## Ag2HfLiNaS4 in P-42m, (001) biaxial strain, ε = -1%
DSH results
calculated bandgap energy: 3.74 eV

## LaMgZn2 in Amm2
r2SCAN meta-GGA results
N(E) within ~0.2 eV of EF: 0.487 states/eV per atom
mean Fermi velocity ⟨vF⟩: 3.949 10⁵ m/s
direction-averaged ωp: 3.130 eV
orientation-averaged ρλ product: 24.18 10⁻¹⁶ Ω m²

## AsRhZr in F-43m
GGA-PBEsol results
hole effective mass (harmonic mean over directions): 0.367 m_0
G_Hill: 63.40 GPa
VRH-averaged elastic modulus E: 168.4 GPa
c11: 230.3 GPa
c12: 130.1 GPa

## Sr2AgAuBi2 in Cm
r2SCAN meta-GGA results
atomic volume: 30.0 Å3/atom

## Be2Se4TeZn3 in R3m
TASK results
calculated bandgap energy: 2.98 eV

## ordered Ba0.5Sr2.5SiO5 in Fmm2, (001) biaxial strain, ε = -1.2%
evGW@r²SCAN results
calculated minimum direct energy gap: 6.151 eV

## NSc6Sn2 in Fm-3m
HSE06 hybrid DFT results
remark: doubtful: it includes the strain energy of another functional's geometry
ΔHf: -0.88 eV per atom

## Li5Pt in P4/mmm
HSEsol results
bulk modulus B0: 23 GPa

## Sb2Sn2Te5 in P-3m1
DFT-LDA results
remark: doubtful: the gap is so narrow that the bands may be crossed or inverted
calculated minimum direct energy gap: 0.035 eV

## ordered LaGe0.5Si0.5 in Pmc21
GGA-PBEsol results
remark: without LO-TO splitting
top zone-centre optical mode: 255 1/cm

## Cu3Si2Y in Cmmm
SCAN results
remark: doubtful: it includes the strain energy of another functional's geometry
ΔHf: -0.42 eV per atom

## MgCN2 in R-3m
GGA-PBEsol results
calculated bandgap energy: 3.67 eV

## CuRb5Sb2 in R-3m, lattice fixed to that of K5CuSb2
HSE06 hybrid DFT results
calculated bandgap energy: 1.70 eV

## mercurous nitrite in P21/c, 1.5 GPa
r²SCAN+D3(BJ) results
softest optical mode frequency at q = 0 (negative if unstable): 29.27 1/cm

## Cs3O8Ta in I-42m
PET-OMAD-S (machine-learned potential) results
softest optical mode frequency at q = 0 (negative if unstable): 29.76 1/cm

## HfAl2 in P6/mmm
BLYP results
softest optical mode frequency at q = 0 (negative if unstable): 124.0 1/cm